Computed values

formula	space group	system	functional	remark	result
amorphous InGaZnO4 of low density (4.75 g/cm³)	-	O atom (bonded to 1 In and 3 Zn; 3.28 Å from the defect) at an O vacancy holding one H (charge -1; as H on metal; the missing O was bonded to 3 In; nearest metals In at 1.6 Å, In at 1.9 Å, In at 2.1 Å, Zn at 3.0 Å and Zn at 3.3 Å)	LAK on r²SCAN geometries	such values missed their lab check; a learned potential made the glass; it may ionize in a larger cell; metals trap two of the electrons, and in HSE06 such forms are almost never as stable as charge +1	quadrupole coupling C_Q of ¹⁷O 2.26 MHz
gaseous Ni(CO)3(PMe3)	-	name: tricarbonyl(trimethylphosphine)nickel	ωB97M-V//ωB97X-D3(BJ)	-	change in the cation's energy on relaxing from the neutral's geometry -0.52 eV
gaseous In(hmds)3	-	hmds: bis(trimethylsilyl)amido	PBE0-D3(BJ)	-	dipole moment 0.01 D; HOMO energy -6.74 eV; computed HOMO-LUMO gap 5.91 eV; zero-point energy 1804.4 kJ/mol; standard entropy at 298 K 1119 J/(mol K); harmonic wavenumber of the strongest infrared band 881 cm-1
diamond cubic Si	Fd-3m	Se on Si's site next to interstitial O, net spin 0 μB at charge +2 and 1 μB at charge +1	HSE	such barriers missed their lab check, and real ones can be far lower	Marcus capture barrier (electron capture at charge +2) 1.43 eV; classical capture barrier from the configuration-coordinate curves (hole capture at charge +1) 1.87 eV; Marcus capture barrier (hole capture at charge +1) 1.71 eV